{"compound": "NbS2Cl2", "space_group": "#12", "method": "GLLB-SC", "orientationally averaged effective hole mass (harmonic average) [m₀]": 2.199}
{"compound": "Li2BiNbO6", "space_group": "#146", "method": "RPBE", "remark": "doubtful", "orientationally averaged effective hole mass (harmonic average) [m₀]": 2.510}
{"compound": "Mg3CdZn2O6", "space_group": "#8", "system": "uniaxial ε_[010] = +3%, ε_⊥ = 0", "method": "DFT (PBEsol)", "remark": "doubtful: the differences between the cells may be largely numerical noise or rounding", "orientationally averaged effective hole mass (harmonic average) [m₀]": 0.918}
{"compound": "GaAlO3", "space_group": "#161", "system": "+0.5% biaxial strain parallel to (0001)", "method": "PW91", "orientationally averaged effective hole mass (harmonic average) [m₀]": 1.545}
{"compound": "ScZnInO4", "space_group": "#160", "system": "+1.5% shear, axes [0001] and [1-100]", "method": "DFT (PBE)", "orientationally averaged effective hole mass (harmonic average) [m₀]": 2.004, "strain energy [meV per atom]": 0.473, "shear stress τ [GPa]": 0.759}
{"compound": "In5GaP6", "space_group": "#156", "method": "PBE+D4", "orientationally averaged effective hole mass (harmonic average) [m₀]": 0.139}
{"compound": "Hf2ZrSnO8", "space_group": "#1", "system": "+1.6% uniaxial deformation along [001]", "method": "r2SCAN meta-GGA", "remark": "doubtful", "orientationally averaged effective hole mass (harmonic average) [m₀]": 2.241}
{"compound": "SnGeSi2O8", "space_group": "#5", "method": "DFT (PBEsol)", "orientationally averaged effective hole mass (harmonic average) [m₀]": 3.443}
{"compound": "Ta2NbVO10", "space_group": "Pm", "method": "r2SCAN meta-GGA", "orientationally averaged effective hole mass (harmonic average) [m₀]": 2.718}
{"compound": "LaTaO4", "space_group": "#115", "method": "r2SCAN meta-GGA", "orientationally averaged effective hole mass (harmonic average) [m₀]": 6.834}
{"compound": "WMoSe4", "space_group": "#187", "system": "-0.8% biaxial strain parallel to (0001)", "method": "PBE+D3(BJ)", "orientationally averaged effective hole mass (harmonic average) [m₀]": 0.936, "strain energy [meV per atom]": 1.936, "mean in-plane stress σ_∥ (positive = tensile) [GPa]": -1.873}
{"compound": "CdBe4S5", "space_group": "#160", "method": "DFT (PBEsol)", "orientationally averaged effective hole mass (harmonic average) [m₀]": 0.714}
{"compound": "Sc2InAlN4", "space_group": "#47", "system": "ε_biax = +1.5% in the (001) plane, all other strains zero", "method": "DFT (PBE)", "orientationally averaged effective hole mass (harmonic average) [m₀]": 0.305, "strain energy [meV per atom]": 7.042, "mean in-plane stress σ_∥ (positive = tensile) [GPa]": 6.763}
{"compound": "Sr2Hf2O5Te", "space_group": "#97", "system": "at p = 2 GPa", "method": "r2SCAN meta-GGA", "orientationally averaged effective hole mass (harmonic average) [m₀]": 0.376}
{"compound": "Zr2PtNiGe2", "space_group": "#115", "system": "in the unit cell of Ti2PtNiGe2", "method": "DFT (PBEsol)", "orientationally averaged effective hole mass (harmonic average) [m₀]": 0.485}
{"compound": "InGaAl4N6", "space_group": "P3m1", "system": "+1.5% biaxial strain in the (0001) plane", "method": "DFT (PBE)", "orientationally averaged effective hole mass (harmonic average) [m₀]": 0.792}
{"compound": "BaPbZr2O6", "space_group": "#123", "method": "DFT (PBEsol)", "remark": "doubtful", "orientationally averaged effective hole mass (harmonic average) [m₀]": 1.517}
{"compound": "BaSrTi2O6", "space_group": "#8", "system": "+3% shear, axes [100] and [010]", "method": "WC", "remark": "doubtful", "orientationally averaged effective hole mass (harmonic average) [m₀]": 1.171}
{"compound": "Mg2GeO4", "space_group": "#164", "experiment": "Mg2GeO4 (spinel, Fd-3m): shear modulus = 110 GPa (single crystal, 298 K)", "method": "DFT (PBEsol)", "orientationally averaged effective hole mass (harmonic average) [m₀]": 5.385, "isotropic shear modulus μ (Hill approximation) [GPa]": 62.74, "polycrystalline Young's modulus (Hill) [GPa]": 158.8, "elastic stiffness constant C11 [GPa]": 170.4, "elastic stiffness constant C12 [GPa]": 71.88}
{"compound": "GeSi5N8", "space_group": "#82", "system": "+1% biaxial strain parallel to (110)", "method": "GFN1-xTB (tight binding)", "remark": "doubtful", "orientationally averaged effective hole mass (harmonic average) [m₀]": 2.602}
{"compound": "MgCdSSe", "space_group": "#156", "system": "+3.6% uniaxial deformation along [11-20]", "method": "DFT (PBEsol)", "orientationally averaged effective hole mass (harmonic average) [m₀]": 0.464, "strain energy [meV per atom]": 4.249, "σ_uniaxial (tensile > 0) [GPa]": 1.520}
{"compound": "GeSi3O8", "space_group": "C2", "system": "+1% biaxial strain in the (001) plane", "method": "r2SCAN meta-GGA", "orientationally averaged effective hole mass (harmonic average) [m₀]": 2.378}
{"compound": "WMoSSe3", "space_group": "P3m1", "method": "GLLB-SC", "orientationally averaged effective hole mass (harmonic average) [m₀]": 0.874}
{"compound": "In4Ga2P3As3", "space_group": "#8", "method": "DFT (PBE)", "remark": "doubtful: the gap is so narrow that the bands may be inverted", "orientationally averaged effective hole mass (harmonic average) [m₀]": 0.060}
{"compound": "Pb3Zr2TiO9", "space_group": "Amm2", "system": "-4.5% biaxial strain in the (100) plane", "method": "DFT (PBE)", "orientationally averaged effective hole mass (harmonic average) [m₀]": 0.671, "strain energy [meV per atom]": 40.26, "mean in-plane stress σ_∥ (positive = tensile) [GPa]": -11.50}
{"compound": "In4AlP5", "space_group": "#44", "method": "GLLB-SC", "orientationally averaged effective hole mass (harmonic average) [m₀]": 0.232}
{"compound": "Y3Sc2Ga3N8", "space_group": "#8", "system": "in the unit cell of Y3Sc2In3N8", "method": "DFT-LDA", "orientationally averaged effective hole mass (harmonic average) [m₀]": 0.483}
{"compound": "SnGe3Si2N8", "space_group": "#6", "method": "r2SCAN meta-GGA", "remark": "doubtful", "orientationally averaged effective hole mass (harmonic average) [m₀]": 1.545}
{"compound": "hexagonal BN", "system": "+3% uniaxial deformation along [0001]", "method": "rev-vdW-DF2", "remark": "doubtful", "orientationally averaged effective hole mass (harmonic average) [m₀]": 1.035}
{"compound": "alpha-Bi2SeO5", "space_group": "#39", "system": "+0.5% uniaxial deformation along [001]", "method": "PBE+D3(BJ)", "orientationally averaged effective hole mass (harmonic average) [m₀]": 1.680, "strain energy [meV per atom]": 0.084, "σ_uniaxial (tensile > 0) [GPa]": 0.463}
{"compound": "HfZr3S8", "space_group": "I-42m", "system": "at 0.5 GPa", "method": "DFT (PBEsol)", "orientationally averaged effective hole mass (harmonic average) [m₀]": 0.400}
{"compound": "CaSrSn2O6", "space_group": "#123", "method": "mBJ", "remark": "doubtful", "orientationally averaged effective hole mass (harmonic average) [m₀]": 1.278}